Calculated properties

the reaction NH3* + Cl* → NH2* + HCl* on Al-terminated RuAl(100) by harmonic transition-state theory on RPBE//rev-vdW-DF2 (remark: a lower minimum lies just before the saddle) => log10 of the forward rate coefficient in s⁻¹ per surface site at 200 °C, for unit coverages of the reactants -4.2, log10 of the forward rate coefficient in s⁻¹ per surface site at 300 °C, for unit coverages of the reactants -1.3, log10 of the forward rate coefficient in s⁻¹ per surface site at 400 °C, for unit coverages of the reactants 0.7
reaction Cu(P(CH3)3)(acac)* + H* → Cu(P(CH3)3)* + Hacac* on Cu(111), Hacac: acetylacetone (enol), acac: acetylacetonate by harmonic transition-state theory on r²SCAN+rVV10//rev-vdW-DF2 (remark: the same calculation in rev-vdW-DF2 missed its lab check on barriers; the path may rise further; only an estimate, as no saddle converged) => log10 of the forward rate coefficient in s⁻¹ per surface site at 200 °C, for unit coverages of the reactants 2.7, log10 of the forward rate coefficient in s⁻¹ per surface site at 300 °C, for unit coverages of the reactants 4.6, log10 of the forward rate coefficient in s⁻¹ per surface site at 400 °C, for unit coverages of the reactants 6.0, log10(k_rev/s⁻¹) at 300 °C, per site at unit coverages 9.3